| formula | system | theory | remark | result |
|---|---|---|---|---|
| Si dangling bond (backed by two Si and one Ge) with added NH2 near the interface of SiO2 on Si0.5Ge0.5(001) strained to Si | 0.8 Å from interface 2 on the Si0.5Ge0.5 side | HISS | one site in one model; the site was built around H, so may be tight; a lower structure may be missing; its depth differs with its charge; not checked against measurements | free-radical NH2 binding energy (positive for binding), total charge 0 unchanged 3.52 eV; binding energy (positive if bound) relative to a free NH2 radical, Fermi level at the VBM of Si0.5Ge0.5 3.52 eV; NH2 binding energy vs. the free radical, positive when bound, EF at Si0.5Ge0.5 mid-gap 3.52 eV; Eb(NH2) relative to the isolated NH2 radical, Eb > 0 if bound, EF = EC of Si0.5Ge0.5 3.26 eV |
| Ge dangling bond (backed by three O) with added NH2 near the interface of GeO2 on Ge(001) | d_int = 3.6 Å (in a-GeO2, from interface #2) | HSE06 | one site in one model; a nearby site is lower; a lower state of another sort isn't counted; the site was built around H, so may be tight; a lower structure may be missing; not checked against measurements | free-radical NH2 binding energy (positive for binding), total charge 0 unchanged 3.56 eV; energy released on binding a free NH2 radical, Fermi level at the middle of the Ge band gap 3.56 eV |